DFT results

Cu in Fm-3m, No. 225, sulfur interstitial at an edge dislocation with Burgers vector b = 1/2⟨110⟩, dislocation with b = 1/2⟨110⟩ lying along ⟨112⟩ in the (111) slip plane, defect–image distance 8.7 Å along the line
functional: PBEsol
remark: the same calculation in r2SCAN missed its lab check
binding energy to the dislocation (positive = attractive): 1.56 eV

GaAs in F-43m, No. 216, S substituting for As at the As-core Lomer edge dislocation, Burgers vector 1/2⟨110⟩, line along ⟨110⟩, glide plane (001), core structure: 5/7 ring, one defect per 16.0 Å of line
functional: HSE06 on r²SCAN geometries
remark: the same calculation in r2SCAN missed its lab check in Si; includes the potential of a charged line, which depends on the cell; the crystal between the cell's cores is strongly sheared
binding energy to the dislocation in charge state +1 (positive = attractive): 0.39 eV

Si in Fd-3m, No. 227, nitrogen interstitial at the Lomer edge dislocation, Burgers vector 1/2⟨110⟩, line along ⟨110⟩, glide plane (001), core structure: 5/7 ring, one defect per 15.4 Å of line
functional: HSE06 on r²SCAN geometries
remark: the same calculation in r2SCAN missed its lab check; the crystal between the cell's cores is strongly sheared
Eb to the dislocation (Eb > 0 attractive), EF at midgap, q_core = -1, q_bulk = 0: 1.79 eV
binding energy to the dislocation in charge state +1 (positive = attractive): 1.79 eV
binding energy to the dislocation in charge state -1 (positive = attractive): 2.09 eV

SiC in P63mc, O on C's site at the C core of the basal 90° Shockley partial, 4H polytype, Burgers vector 1/3⟨1-100⟩, line along ⟨11-20⟩, glide plane (0001), core structure: glide set, with the double-period reconstruction, one defect per 12.3 Å of line
functional: r2SCAN
remark: this method missed its lab check in Si
Eb to the dislocation (Eb > 0 attractive), EF at midgap, q_core = 0, q_bulk = +2: 3.18 eV
binding energy to the dislocation in charge state 0 (positive = attractive): 4.25 eV

GaN in P63mc, No. 186, N-site O at a c-type TSD, pure screw, b = [0001] along its own line, minimum-energy core found, single defect in a cell 10.4 Å long along the line
functional: r2SCAN
remark: this method missed its lab check in Si
binding energy to the dislocation in charge state +1 (positive = attractive): 1.17 eV

Mo in Im-3m, interstitial H at the 1/2⟨111⟩ edge dislocation, Burgers vector 1/2⟨111⟩, line along ⟨112⟩, glide plane (110), one defect per 7.7 Å of line
functional: r²SCAN on PBEsol geometries
remark: this method missed its lab check in other metals
binding energy to the dislocation (positive = attractive): 0.74 eV

W in Im-3m, interstitial Cl at the 1/2⟨111⟩ 71° mixed dislocation, Burgers vector 1/2⟨111⟩, line along ⟨111⟩, glide plane (110), one defect per 8.2 Å of line
functional: RPBE on PBEsol geometries
remark: the same calculation in r2SCAN missed its lab check
binding energy to the dislocation (positive = attractive): 5.87 eV

Rh in Fm-3m, No. 225, interstitial S at the 60° dislocation with Burgers vector b = 1/2⟨110⟩, dislocation with b = 1/2⟨110⟩ lying along ⟨110⟩ in the (111) slip plane, defect–image distance 8.0 Å along the line
functional: RPBE on PBEsol geometries
remark: the same calculation in r2SCAN missed its lab check in other metals
binding energy to the dislocation (positive = attractive): 1.81 eV

Ge in Fd-3m, interstitial Cl at the 30° Shockley partial, Burgers vector 1/6⟨112⟩, line along ⟨110⟩, glide plane (111), core structure: glide set, with its core atoms paired along the line, one defect per 16.1 Å of line
functional: r2SCAN
remark: this method missed its lab check in Si
Eb to the dislocation (Eb > 0 attractive), EF at midgap, q_core = -1, q_bulk = +1: 2.27 eV

Ru in P63/mmc, Mg on Ru's site at the basal ⟨a⟩ edge dislocation, Burgers vector 1/3⟨11-20⟩, line along ⟨1-100⟩, glide plane (0001), one defect per 9.3 Å of line
functional: PBEsol
remark: the same calculation in r2SCAN missed its lab check in other metals
binding energy to the dislocation (positive = attractive): 1.70 eV

AlN in P63mc, No. 186, Ga substituting for Al at an a-type threading edge dislocation (TED), Burgers vector 1/3⟨11-20⟩, line along [0001], glide plane (1-100), core structure: 4 ring, one defect per 10.0 Å of line
functional: HSE06 on r²SCAN geometries
remark: the same calculation in r2SCAN missed its lab check in Si; the clean core has a lower form, which was corrected for; the core shifts or is rebuilt, so it depends on the defects' spacing
binding energy to the dislocation in charge state 0 (positive = attractive): 0.40 eV